First-principles data

crystal	symmetry	system	theory	remark	result
Cu3Nb2O8	P-1	Au substituting for Cu (site 1 of 2), 1 in 6	DFT-HSE06	not the ground state	computed gap between filled and empty levels 1.557 eV; net spin moment of the cell 4 μB; largest spin moment on one atom 0.760 μB
SnScZr5Mg	Amm2	-	PET-OMat-S (machine-learned potential)	-	shear modulus (Hill average) 37.73 GPa; Young's modulus (Hill average) 98.57 GPa; highest zone-centre vibration of the computed cell 257.9 cm⁻¹; energy of mixing from MgZr6Sn and MgSc6Sn in the P-6m2 structure 8.626 meV/atom; Poisson's ratio (Hill average) 0.306; longitudinal speed of sound in a polycrystal 4.772 km/s
(001)-oriented MoW6Ta5 surface	Immm	13.5 Å film	DFT-HSE06	-	density of states within about 0.2 eV of the Fermi level 0.579 states/eV per atom
Zn3HgCd3Te7	Cm	Mn_{Zn} (site 2 of 3), 1 in 9	WC	-	net spin moment of the cell 4.998 μB; largest spin moment on one atom 4.154 μB